Calculated properties

layered LiNbO₂(0001) with a tetragonal TiAl₃(101) overlayer was studied in r2SCAN+rVV10 (remark: this method failed a lab check: work of separation), where its work of separation W_sep equals 0.711 J/m2. Fm-3m YSb(100) on Fm-3m MgO(100) was studied in r2SCAN+rVV10 (remark: this method failed a lab check: work of separation), where its work of separation W_sep equals 0.515 J/m2. Within r2SCAN+rVV10, SnSe(100) (Pnma) with a hexagonal MoTe₂(0001) overlayer is found to have a work of separation W_sep of 0.395 J/m2, a minimum interfacial distance of 3.65 Å and an interfacial dipole shift of 0.00466 eV. trigonal NiTe₂(0001) with a cubic ZrN(100) overlayer was studied in r2SCAN+rVV10, where its work of separation W_sep equals 1.47 J/m2, its minimum interfacial distance equals 2.99 Å and its work function of the film minus that of the substrate equals -2.46 eV. Pm-3m KTaO3(110) on Fd-3m Y2Ti2O7(110) was studied in r2SCAN+rVV10, where its work of separation W_sep equals 1.30 J/m2, its minimum interfacial distance equals 1.83 Å and its interfacial dipole shift equals 0.668 eV. Within r2SCAN+rVV10, rhombohedral KErTe₂(101̄4) with a cubic AlSb(110) overlayer is found to have a work of separation W_sep of 0.548 J/m2, a minimum interfacial distance of 2.74 Å and an interfacial dipole shift of 1.10 eV. Within r2SCAN+rVV10, orthorhombic BaGeO₃(001) with a hexagonal MoS₂(0001) overlayer is found to have a work of separation W_sep of 0.342 J/m2, a minimum interfacial distance of 3.01 Å and an interfacial dipole shift of 0.460 eV. F-43m AlAs(111)B on P21/m Zn3Mo2O9(001), fit 2 was studied in r2SCAN+rVV10, where its work of separation W_sep equals 1.30 J/m2, its minimum interfacial distance equals 1.72 Å and its interfacial dipole shift equals -0.00906 eV. Within r2SCAN+rVV10, α-GaGeTe(0001) with a cubic CaS(100) overlayer is found to have a work of separation W_sep of 0.261 J/m2, a minimum interfacial distance of 3.60 Å and an interfacial dipole shift of -0.176 eV. rock-salt TbN(100) with a cubic CaO(100) overlayer, lattice match 2 was studied in r2SCAN+rVV10, where its work of separation W_sep equals 0.540 J/m2, its minimum interfacial distance equals 2.57 Å and its interfacial dipole shift equals -0.607 eV. antifluorite K₂Te(111) with a hexagonal Zr₃Al₃C₅(0001) overlayer was studied in r2SCAN+rVV10 (remark: this method failed a lab check: work of separation), where its work of separation W_sep equals 0.340 J/m2. Within r2SCAN+rVV10, trigonal CaMg₂N₂(0001) with a hexagonal MoTe₂(0001) overlayer is found to have a work of separation W_sep of 0.571 J/m2, a minimum interfacial distance of 3.04 Å and an interfacial dipole shift of 0.789 eV. spinel ZnRh₂O₄(100) with a tetragonal TiAl₃(001) overlayer was studied in r2SCAN+rVV10 (remark: this method failed a lab check: work of separation), where its work of separation W_sep equals 5.34 J/m2. Within r2SCAN+rVV10, Fe(110) on AlF3(01−12) (rhombohedral trifluoride structure) (remark: this method failed a lab check: a work of adhesion's change between two substrates) is found to have a work of separation W_sep of 0.640 J/m2, a metal–substrate work of adhesion Wa (not exceeding 2σ_metal) of 0.636 J/m2 and a θc of 141 degrees. tetragonal InPS₄(100) with a tetragonal MgF₂(101) overlayer was studied in r2SCAN+rVV10, where its work of separation W_sep equals 0.183 J/m2, its minimum interfacial distance equals 2.74 Å and its interfacial dipole shift equals 0.322 eV. cubic KCl(110) with a monoclinic LaTaO₄(001) overlayer was studied in r2SCAN+rVV10, where its work of separation W_sep equals 0.537 J/m2, its minimum interfacial distance equals 2.57 Å and its interfacial dipole shift equals 0.508 eV. trigonal Ge₂As₂Te₅(0001) with a trigonal MgI₂(0001) overlayer was studied in r2SCAN+rVV10, where its work of separation W_sep equals 0.245 J/m2, its minimum interfacial distance equals 4.17 Å and its interfacial dipole shift equals -0.155 eV. Fm-3m NaCl(110) on Cc Cu2SiSe3(010) was studied in r2SCAN+rVV10, where its work of separation W_sep equals 0.503 J/m2, its minimum interfacial distance equals 2.29 Å and its interfacial dipole shift equals -1.88 eV. Within r2SCAN+rVV10, cubic MgS(100) with a L12 Ni₃Si(100) overlayer (remark: this method failed a lab check: work of separation) is found to have a work of separation W_sep of 1.75 J/m2. rhombohedral InF₃(101̄4) with a D88 Ti₅Si₃(101̄0) overlayer was studied in r2SCAN+rVV10 (remark: this method failed a lab check: work of separation), where its work of separation W_sep equals 3.99 J/m2. Within r2SCAN+rVV10, fcc Rh(100) with a tetragonal CrO₂(110) overlayer is found to have a work of separation W_sep of 2.55 J/m2, a minimum interfacial distance of 1.85 Å and a work function of the film minus that of the substrate of 0.760 eV. cubic BeS(110) with a cubic ZnSe(110) overlayer was studied in r2SCAN+rVV10, where its work of separation W_sep equals 0.172 J/m2, its minimum interfacial distance equals 3.47 Å and its interfacial dipole shift equals 0.00422 eV. Within r2SCAN+rVV10, cubic CdTe(100) with a trirutile MgSb₂O₆(100) overlayer is found to have a work of separation W_sep of 0.627 J/m2, a minimum interfacial distance of 2.31 Å and an interfacial dipole shift of 0.824 eV. Within r2SCAN+rVV10, rhombohedral Ba₃As₂O₈(011̄2) with a L21 Co₂FeAl(110) overlayer (remark: this method failed a lab check: work of separation) is found to have a work of separation W_sep of 0.594 J/m2.